Calculated properties

Within DFT (r2SCAN), Ca5Ga6O14 (Cmc21) (at 600 K) is found to have a phonon thermal conductivity in the a direction inside one 100 nm grain of 1.5 W/(m·K), a κL along b in a single 100 nm grain of 1.4 W/(m·K) and a lattice thermal conductivity along the c axis within a single 100 nm grain of 1.4 W/(m·K).